DFT results

At the HISS level, nitrogen vacancy near the Al₂SiO₅/GaN(0001) interface (in the GaN, 1.5 Å away from interface 1 with Al₂SiO₅, gallium face (0001)) (remark: one site in one model; a metastable level in HSE06; the defect moves or rebonds away from this site; the same calculation in HSE06 missed its lab check) shows a transition level above valence band of GaN (+1/0) of 3.97 eV. According to r2SCAN-D4/SMD//B3LYP-D4, the aqueous cleavage of the Zn-Se bond of Zn(OH)(H2O)2-SeH (a cluster model of ZnSe) by OH⁻ (3 further explicit waters, etchant at 1 mol/L, hydrolysis) (remark: this method missed its lab check; the metal has fewer neighbors than in many solids, so may react far more easily than its film; the metal may hold too few waters; ωB97M-V's barriers on metals are below measured ones) has a Gibbs energy barrier at 25 °C (largest rise from the reactants or any minimum reached first) of 44.7 kJ/mol and a log10 of the Eyring rate per bond in s⁻¹ (25 °C, 1 mol/L of etchant) of 5.0. According to r2SCAN ΔSCF on HSE06 geometries, a Si atom (bonded to 3 O at 1.58 to 1.62 Å and 1 Cl at 2.00 Å; bonded to the added Cl; 4.2 Å into the amorphous SiO2 from the interface) at a Si dangling bond (backed by three O) with added Cl (charge 0; 4.6 Å into the amorphous SiO2 from the interface) in a stack of SiO2 on Si0.75Ge0.25(110) strained to Si (remark: atoms' shifts narrowly missed their lab check; one small model of the interface; the frozen core made Si's shifts 12% too large in test molecules; includes this model's interface dipole) has a core-level Si 2p binding-energy shift (relative to the mean line inside the Si0.75Ge0.25 without the defect) of 3.77 eV. At the HSE06 on r2SCAN geometries level, a Zn atom (neighbours O at 1.86 and 1.97 Å; H at 1.57 Å; nearest metal Ga at 2.99 Å; 1.57 Å from the defect) at an O vacancy with one H 3.7 Å away (charge -1; as H on metal; the missing O was bonded to 1 In and 2 Zn; the metals nearest to the vacant site are In at 1.7 Å, Zn at 1.8 Å, Zn at 1.9 Å, Zn at 2.5 Å and Zn at 3.2 Å) in amorphous InGaZnO4 of low density (5.24 g/cm³) (remark: such values missed their lab check; a learned potential made the glass; metals trap two of the electrons, and in HSE06 such forms are almost never as stable as charge +1) shows a quadrupole coupling C_Q of ⁶⁷Zn of 52.8 MHz and a field-gradient asymmetry η of 0.57.